## single Pt atom adsorbed at the B step edge (triangular microfacet) of Ti(0001)
DFT (PBEsol) results
remark: the same calculation in r2SCAN+rVV10 missed its lab check on barriers
migration barrier along the step bottom, by hopping: 0.046 eV
downhill hopping barrier across the step, from the upper edge: 1.504 eV
descent saddle-point energy for the exchange mechanism, relative to the upper-edge adsorption site: 0.276 eV